DFT results

Calculations on Si substituting for Hf neighboring In substituting for Hf in baddeleyite-type hafnium oxide (charge -1, C1 symmetry, local vibrational mode: the 2nd highest of 2, mainly a stretch of O-Si) with HSE06 at r2SCAN's lattice (remark: its lab check passed, but had no case like this; may lie within the host's longitudinal optical band) yield a wave number within the harmonic approximation of 868 cm-1.

Calculations on the gas-phase dissociation SnF4(OMe2) → SnF4 + Me2O with r2SCAN-D4//ωB97X-D3(BJ) (remark: not checked against measurements) yield a ΔE_diss(0 K) of 0.94 eV.

Calculations on tetragonal (P42/nmc) HfO2 co-doped with 6.25 at.% La and 6.25 at.% Ta (cation basis) (film constrained in plane to the (001) net of the polar phase, biaxially strained by -2%, own lowest-energy orientation, alloy modeled by one Hf28La2Ta2O64 SQS) with r2SCAN+rVV10 (remark: not checked against measurements; the tetragonal cell is distorted, and is tetragonal only on average) yield a tr(ε_∞)/3 of 4.72.

With PBE0-D3(BJ)//ωB97X-D3(BJ), we obtain for gaseous IrMeF (name: fluoro(methyl)iridium) (remark: a ground state's spin is unsure) an E_elec(S = 3/2) − E_elec(S = 1/2) of 0.16 eV.

With PBEsol ΔSCF on r2SCAN+rVV10 geometries, we obtain for a C atom (in C5CrO5; bonded to O and Cr, and to Cu of the surface; one of 4 alike) of reacted Cr(CO)6 (split into C5CrO5 (on Cu) and CO (on Cu)) on bare Cu(111) (coverage 1.14 per nm²) (remark: not checked against measurements; other products may be lower) a ΔBE(C 1s) vs. C bonded to O and Cr in Cr(CO)6(g), bare-surface work function added of -2.58 eV.

With RPBE//rev-vdW-DF2, we obtain for the reaction SiClF3* → SiClF2* + F* on Si-terminated IrSi(011) (axes b < a < c) a transition-state energy referenced to the vapor-phase reactant of 1.18 eV.

With r2SCAN+rVV10, we obtain for the reaction O-H* + Ru(acac)3 → O-Ru(acac)2* + Hacac (Ru(acac)3 = tris(acetylacetonato)ruthenium) on beta-Si3N4 (0001) with 6.0 OH and 6.0 NH groups per nm² (1.50 nm² periodic slab model) (remark: this method missed its lab check on barriers; the saddle covers only part of the step; the slab has a lower form) an E_TS relative to the separated reactants of 0.05 eV.

Calculations on interstitial H in non-crystalline In-Zn oxide of metal ratio In:Zn = 1:2 (mean over samples) with DD-PBE0 (remark: a learned potential made the glass; not checked against measurements; some of its traps are shallow in r2SCAN, and may ionise in a larger cell) yield a (+1/-1) charge transition level below the conduction band minimum, between the most stable site of each charge state of -0.49 eV.

Calculations on a free-standing ZrO2 slab (parent phase: monoclinic P21/c, orientation: (110), cation layers: 8) (39 Å² surface cell, 1 HF added to each of the top and bottom faces) with r2SCAN+rVV10 (remark: not checked against measurements) yield an eff. coordination no., cation layer 1 from the surface, avg. of both faces of 5.8, an eff. coordination no., cation layer 2 from the surface, avg. of both faces of 6.8, an eff. coordination no., cation layer 3 from the surface, avg. of both faces of 6.7 and an eff. coordination no., cation layer 4 from the surface, avg. of both faces of 6.7.

With HSE06-D3(BJ)//r2SCAN+rVV10, we obtain for the reaction HfCl4 → HfCl3* + Cl* at a full inhibitor layer of aniline (bound by aniline + OH* → C6H6N* + H2O; 4.2 per nm²), less one molecule per cell, on native copper oxide modeled as Cu2O(100) with 5.6 bridging OH nm⁻² (1.43 nm² periodic slab model) (remark: not checked against measurements; a lower path may exist; the top may be a constrained point on the way into the layer) an E_TS relative to the separated reactants of -0.73 eV and a shift of the transition-state energy by the inhibitor, inhibited less uninhibited surface, each at its best site of 0.55 eV.

Calculations on nickel-doped Hf0.5Zr0.5O2, monoclinic P21/c polymorph, 9.38% cation-site substitution, 4.69% of O sites vacant as compensation (zero stress, one Zr15Hf14Ni3O61 special quasirandom structure (SQS)) with DFT (r2SCAN) (remark: not checked against measurements) yield an energy referenced to the polar Pca21 structure of -44.5 meV per formula unit.

Calculations on the gas-phase dissociative ionization e⁻ + SiMe(NH2) → Si(NH2)⁺ + CH3 + 2 e⁻ with PBE0-D3(BJ)//ωB97X-D3(BJ) (remark: not checked against measurements) yield a thermodynamic threshold energy at 0 K of 9.98 eV.

With transition-state theory with Eckart tunneling on PW6B95-D3(BJ)//ωB97X-D3(BJ), we obtain for the gas-phase oxidative addition Ir(EtCp) + CH3OH → IrH(CH3O)(EtCp) (remark: the same calculation in ωB97M-V missed its lab check on rates; needs a change of spin, so may be far slower; overstated, as the saddle lies below the reactants; may be far slower at low pressure; strong spin-orbit coupling is left out) a log₁₀ k_∞ at 100 °C (singlet PES, k_∞ in cm³ molec⁻¹ s⁻¹) of -9.4, a log₁₀ k_∞ at 200 °C (singlet PES, k_∞ in cm³ molec⁻¹ s⁻¹) of -9.4, a log₁₀ k_∞ at 300 °C (singlet PES, k_∞ in cm³ molec⁻¹ s⁻¹) of -9.7 and a log₁₀ k_∞ at 400 °C (singlet PES, k_∞ in cm³ molec⁻¹ s⁻¹) of -10.4.

Calculations on an O vacancy near the SiO2/strained-Si0.5Ge0.5(001) interface, strain set by Si (0.1 Å into the Si0.5Ge0.5 from interface 2, at a site bonded to 2 Si, Fermi level at the VBM of Si0.5Ge0.5, against O2 molecules) with HISS (remark: one site in one model; not checked against measurements) yield a ΔE_f, charge state 0 of 5.68 eV.

With DFT (r2SCAN), we obtain for an O atom (bonded to 1 In, 1 Ga and 1 Zn; 2.77 Å from the defect) at an O vacancy (charge +2; the missing O was bonded to 2 In and 1 Ga; nearest metals Ga at 2.4 Å, In at 2.5 Å, In at 2.5 Å, Ga at 3.0 Å and Zn at 3.1 Å) in amorphous InGaZnO4 (remark: not checked against measurements; a learned potential made the glass; without the cell's charged background, about 0.2 eV higher per unit of positive charge; with the core hole its sign may differ) an O 1s BE shift (initial state only) vs. mean O BE of the defect-free film of 0.21 eV and an initial-state ΔBE(O 1s) vs. the same atom without the defect of 0.40 eV.

With HSE06-D3(BJ) on r2SCAN+rVV10 geometries, we obtain for a GaS monolayer on a polar α-In2Se3 monolayer ((2×2)/(√3×√3)R30° supercell, polar layer strained to match, polarization pointing toward GaS on its tetrahedral side) (remark: not checked against measurements) a V(top vacuum) − V(bottom vacuum) of 1.382 V.